Simulation summary

LAK gives cuprostibite (dicopper antimonide) a ΔHf of 0.04 eV per atom. As measured, it has a formation enthalpy of -2.74 kcal/mol (298 K).